Sn substituting for Ga in zinc-blende GaN [F-43m] (1 in 16) was studied in DFT (PBEsol), where its lattice parameter a equals 4.541 angstrom, its average distance from the impurity site to the 4 nearest atoms equals 2.083 angstrom and its ΔV_atom/V_atom equals 2.908 %.
The Vac_Te⁰ defect in a sheet of Al2TeSe (calculated in a cell of 36 atoms) was studied in r2SCAN meta-GGA (remark: doubtful), where its electron affinity equals 4.2 eV.
Within MACE-MPA-0 (machine-learned potential), monoclinic Li2TaNbN4 [C2/m] is found to have a modulus of rigidity (Hill average) of 91.03 GPa, an E_Hill of 223.4 GPa, a VRH Poisson's ratio of 0.227, a longitudinal wave velocity of the polycrystalline aggregate of 6.206 km/s, a vt (polycrystal) of 3.687 km/s and a θD from the mean sound velocity of 552.4 K.
Within DFT-LDA, hexagonal MoWN2 [P-6m2] is found to have a DOS within ~0.4 eV of EF of 0.555 states/eV per atom.
The Ru_i⁰ defect in orthorhombic BaSrRu2O6 [Amm2] (pure-element reservoirs, 30-atom supercell) was studied in r2SCAN meta-GGA, where its energy of formation equals 2.2 eV.
Within PET-OMAD-S (machine-learned potential), monoclinic Nb3TaAl8 [Cm] is found to have a modulus of rigidity (Hill average) of 65.92 GPa, an E_Hill of 169.0 GPa and a maximum zone-centre phonon frequency ω_max of the modelled cell of 401.1 cm^-1.
The Vac_P⁰ defect in orthorhombic TaNbAsP [Imm2] (calculated in a cell of 36 atoms) was studied in DFT (PBE), where its DOS within ~0.4 eV of EF equals 0.334 states/eV per atom.
The (001) surface of rock-salt HfN [Fm-3m] (11.2 Å film) was studied in DFT (PBE) (remark: doubtful: it includes the strain energy of another functional's geometry), where its surface energy γ equals 1.4 J/m^2.
Within SevenNet-0 (machine-learned potential), tetragonal CoNiSi2 [P4/mmm] (remark: doubtful: it relaxed to a cell whose proportions differ from the given one's by over 8%) is found to have a formation energy of -0.4 eV atom⁻¹.
Within MACE-MPA-0 (machine-learned potential), monoclinic HfZrO2STe [P2_1] is found to have an incompressibility of 111 GPa.
Within HSE06 hybrid DFT, monoclinic BaSrHfZrO6 [C2/c] (remark: doubtful: it includes the strain energy of another functional's geometry) is found to have an enthalpy of mixing ΔH_mix from the Cmcm end members BaSrHf2O6 and BaSrZr2O6 of 0.174 meV atom⁻¹.
Within SevenNet-l3i5 (machine-learned potential), the Pb_Al defect (site 2 of 2) in monoclinic Zn3Al2SnO8 [Cm] (1/4 substitution) is found to have a ΔE_sub of 6.6 eV.
Within DFT (PBEsol), NiAs-type PtBi [P63/mmc] is found to have a DOS within ~0.4 eV of EF of 0.460 states/eV per atom.
Within RPBE+D3, a zinc blende cadmium(II) telluride(110) slab (d_slab = 4.7 Å) is found to have an electron affinity of 3.0 eV. When CdTe (cubic, F-43m) is measured, the electron affinity is 4.28 eV.
Within PET-OMat-S+D3(BJ) (machine-learned potential), Cd substituting for Ga (next to 1 Ga and 3 Se) in In2Ga2SSe3 [P3m1] (1 in 8) is found to have a ΔE_sub of 0.8 eV.
Within r2SCAN meta-GGA, the Pd_Ni defect (site 2 of 2) in orthorhombic Fe2CoNi3B6 [Amm2] (1/6 substitution) (remark: doubtful: it includes the strain energy of another functional's geometry) is found to have a ΔE_sub of 1.2 eV.
an orthorhombic Ta2VC3(001) slab [Immm] (d_slab = 18.5 Å) was studied in DFT (PBE), where its DOS within ~0.2 eV of EF equals 0.514 states/eV per atom.
rhombohedral B2NP [R3m] was studied in DFT (PBEsol) (remark: doubtful: the gap is so narrow that the bands may be inverted), where its conduction-band effective mass equals 0.39 mₑ.
Within HSE06 hybrid DFT, the Li_i⁰ defect in normal spinel cobalt gallate (calculated in a cell of 28 atoms) (remark: doubtful) is found to have a theoretical widest DOS gap near the Fermi level EF of 1.157 eV. When undoped CoGa2O4 (spinel, Fd-3m) is measured, the optical gap is 3.55 eV (single crystal, pseudo-direct, optical absorption).
Within PET-OMat-S (machine-learned potential), a chalcopyrite MgSnAs2(110) slab (d_slab = 4.3 Å) is found to have a surface energy γ of 0.5 J/m^2.
a rhombohedral Al5P3As2(11-20) slab [R3m] (d_slab = 7.9 Å) was studied in HSEsol, where its ionization potential (IP) equals 6.1 eV.
Within mBJ, CdBi2O6 [Pmn21] is found to have a conduction-band effective mass of 0.51 mₑ.
Within r²SCAN+rVV10, the (010) surface of Ag2Ni3Sn2 [Cm] (8.0 Å film) is found to have a DOS within ~0.2 eV of EF of 0.585 states/eV per atom.
hexagonal Ni2AsBi [P-6m2] was studied in PET-OMat-S (machine-learned potential), where its volume per atom equals 17 Å³/atom.
Within DFT (PBE), the Al_Si defect (next to 1 C) in trigonal GeSi3C3Sn [P3m1] (1/12 substitution) (remark: doubtful) is found to have a ΔE_sub of -0.3 eV.
Within r2SCAN meta-GGA, the S_As defect in chalcopyrite zinc tin diarsenide [I-42d] (S doping level: 12.5%) is found to have a lattice parameter a of 5.870 angstrom, a c lattice constant of 11.79 angstrom, an average distance from the impurity site to the 4 nearest atoms of 2.549 angstrom and a ΔV_atom/V_atom of 0.404 %.
Within optB88-vdW, the Vac_Sr⁰ defect in cubic strontium boride [Pm-3m] (56-atom host supercell, B-rich regime) (remark: doubtful: it includes the strain energy of another functional's geometry) is found to have an energy of formation of 2.0 eV.
Within DFT (PBE), the (100) surface of LiCuS2 [Pnnm] (11.7 Å film) is found to have an electron affinity of 5.3 eV.
A (100) film of TiSi (about 10 Å thick, with C for the outermost Si) was studied in DFT (PBEsol), where its work function φ equals 3.1 eV.
Within DFT (PBEsol), a rhombohedral InGaTe2(11-20) slab [R-3m] (d_slab = 8.5 Å) is found to have a DOS within ~0.2 eV of EF of 0.386 states/eV per atom.
Within r2SCAN meta-GGA, Mo substituting for Ti (site 2 of 4) in Ti6CN5 [P2/m] (1 in 12) (remark: doubtful: it includes the strain energy of another functional's geometry) is found to have a ΔE_sub of 3.2 eV.
Within rev-vdW-DF2, the Li_Zn defect in rhombohedral ZnSiPAs [R3m] (1/7 substitution) is found to have a DOS within ~0.4 eV of EF of 0.271 states/eV per atom.